Simulation summary

InAl7N8 (space group Cm), Ni on Al's site, an ordered alloy, on the 2a site with 4 N neighbours at a mean 1.91 Å by DD-RSH-CAM (remark: less sure for a partly filled d or f shell; this method missed its lab check) -> trap level E_t − E_v (+/0) 0.42 eV, trap depth E_c − E_t (+/0) 4.81 eV, trap level E_t − E_v (0/-) 1.90 eV, trap depth E_c − E_t (0/-) 3.33 eV